First-principles data

r2SCAN+U predicts that O4 Ti1 V2 in Fd-3m, cubic has a calculated minimum direct band gap of 1.38 eV.
r2SCAN gives Mo1 O5 Zn2 in C2/c, monoclinic a calculated minimum direct band gap of 2.63 eV.
HSE06 gives Mg1 O9 V3 in C2/c, monoclinic a calculated minimum direct band gap of 1.17 eV.
r2SCAN+U gives Ir1 Ni2 O5 in Cc, monoclinic a calculated minimum direct band gap of 0.53 eV.